{"formula": "ordered IrBiSe0.5S0.5", "sg": "P21", "xc": "HSE06 hybrid DFT", "heat of formation [eV/atom]": -0.40}
{"formula": "C4CuN3", "sg": "Ima2", "xc": "r²SCAN+D4", "remark": "doubtful: it includes the strain energy of another functional's geometry", "heat of formation [eV/atom]": 0.37}
{"formula": "In2Ga3N3As2", "sg": "R3m", "xc": "MACE-MPA-0 (machine-learned potential)", "heat of formation [eV/atom]": -0.02}
{"formula": "RuTi5", "sg": "P4/mmm", "xc": "HSE06 hybrid DFT", "remark": "doubtful: it includes the strain energy of another functional's geometry", "heat of formation [eV/atom]": -0.27}
{"formula": "Cu4Si2Zr3", "sg": "P-62m", "xc": "r²SCAN+D3(BJ)", "heat of formation [eV/atom]": -0.58}
{"formula": "ordered Hf2Ga0.5Al0.5N", "sg": "P-6m2", "xc": "r2SCAN meta-GGA", "heat of formation [eV/atom]": -1.19}
{"formula": "Na2SbTe4Y", "sg": "P2/m", "xc": "DFT (PBEsol)", "heat of formation [eV/atom]": -0.88}
{"formula": "ordered Hg0.2Zn0.8Se0.8Te0.2", "sg": "Imm2", "xc": "r²SCAN+SOC", "remark": "doubtful: it includes the strain energy of another functional's geometry", "heat of formation [eV/atom]": -0.65}
{"formula": "BiFTe", "sg": "P3m1", "xc": "rVV10", "heat of formation [eV/atom]": -1.20}
{"formula": "LiIn2SbS2", "sg": "I-4m2", "xc": "LAK", "remark": "doubtful: it includes the strain energy of another functional's geometry", "heat of formation [eV/atom]": -0.84}
{"formula": "Ga2PbTe4", "sg": "C2/m", "xc": "r2SCAN meta-GGA", "heat of formation [eV/atom]": -0.31}
{"formula": "TiNbSi2", "sg": "Pmc21", "xc": "vdW-DF3-opt1", "remark": "doubtful: it includes the strain energy of another functional's geometry", "heat of formation [eV/atom]": -0.68}
{"formula": "AgLaMg2", "sg": "F-43m", "xc": "DFT-LDA", "heat of formation [eV/atom]": -0.20}
{"formula": "Sr2SeI2", "sg": "P-3m1", "xc": "rVV10", "heat of formation [eV/atom]": -2.07}
{"formula": "LiZn2GaS4", "sg": "I-42m", "xc": "SOGGA", "remark": "doubtful: it includes the strain energy of another functional's geometry", "heat of formation [eV/atom]": -0.89}
{"formula": "InSSb3Se3Te2", "sg": "Cm", "xc": "optB88-vdW", "remark": "doubtful: it includes the strain energy of another functional's geometry", "heat of formation [eV/atom]": -0.27}